{"compound": "Hg2Sb2O7", "space_group": "Fd-3m", "system": "(211) surface", "method": "r2SCAN+rVV10", "valence band maximum below the vacuum level [eV]": 6.76}
{"compound": "C2CaO6Sr", "space_group": "Pmc2_1", "system": "(010)-oriented surface", "method": "r²SCAN", "valence band maximum below the vacuum level [eV]": 5.94}
{"compound": "Eu2S4Si", "space_group": "P2_1/m", "system": "(011)-oriented surface", "method": "r²SCAN", "valence band maximum below the vacuum level [eV]": 2.99}
{"compound": "N6S5", "space_group": "C2/c", "system": "(11-1)-oriented surface", "method": "r2SCAN+rVV10", "valence band maximum below the vacuum level [eV]": 6.94}
{"compound": "BaMgO2", "space_group": "P3_121", "system": "(10-12)-oriented surface", "method": "r²SCAN", "valence band maximum below the vacuum level [eV]": 3.46}
{"compound": "beta-Mn2O7V2", "system": "(110)-oriented surface", "experiment": "Mn2O7V2 (phase not stated): ionisation energy 5.5 eV (film, n-type, undoped, UPS)", "method": "r2SCAN+U", "valence band maximum below the vacuum level [eV]": 6.20}
{"compound": "BaZnS2", "space_group": "Pnma", "system": "(101) surface", "method": "r²SCAN", "valence band maximum below the vacuum level [eV]": 4.70}
{"compound": "BaNb4O11", "space_group": "P6_322", "system": "(11-20)-oriented surface", "method": "r²SCAN", "valence band maximum below the vacuum level [eV]": 6.65}